Computed values

Bi2S2Se (space group Immm), (010) surface, 11.1 Å film / DFT (PBEsol) / calculated smallest direct gap: 1.002 eV